DFT results

compound	space group	system	functional	remark	ballistic conductance per unit width for a Fermi level shift of -0.2 eV [G₀/nm]	ballistic conductance per unit width for a Fermi level shift of -0.1 eV [G₀/nm]	ballistic conductance per unit width for a Fermi level shift of +0.1 eV [G₀/nm]	ballistic conductance per unit width for a Fermi level shift of +0.2 eV [G₀/nm]
NbAs	I41md, No. 109	free-standing (112) nanofilm (thickness 0.68 nm), asymmetric slab of 6 atomic layers, ordered Cl adlayer of 3.2 atoms/nm² on the Nb-terminated top surface, T = 300 K, transport along [1-10]	DFT-r2SCAN	not checked against measurements; magnetic here, unlike the bulk, perhaps spuriously; functionals differ widely on its moments; very sensitive to the Fermi level	0.944	0.491	1.84	2.25